crystal & space group & system & functional & remark & result \\
\hline
Si3Ge2Sn & I-4m2 & at 3 GPa & GFN1-xTB (tight binding) & - & volume 23.2 Å³/atom \\
NbW & No. 65 & - & BLYP & - & volume 17.6 Å³/atom \\
Ni5SiAs & No. 123 & - & DFT-HSE06 & without LO-TO splitting & highest zone-center phonon frequency 326 cm-1 \\
LiNbO3-type ZnGeO3 & - & - & DFT-HSE06 & - & calculated smallest direct gap 3.630 eV \\